CuZn₂AlSe₄ [I4̄2m]
functional: r2SCAN
average on-site force constant of Cu: 61 N/m
average on-site force constant of Zn: 98 N/m
average on-site force constant of Al: 170 N/m
average on-site force constant of Se: 146 N/m

MgPtTaO₆ [P4₂nm]
functional: r2SCAN
average on-site force constant of Mg: 153 N/m
average on-site force constant of Pt: 735 N/m
average on-site force constant of Ta: 256 N/m
average on-site force constant of O: 222 N/m